- HgGaCl4 (P-1), -1.2% uniaxial strain along [100]: HSE06+D3 cell volume per atom 29.2 Å^3/atom
- TiPt7 (P-6m2): MS-B86bl cell volume per atom 15.0 Å^3/atom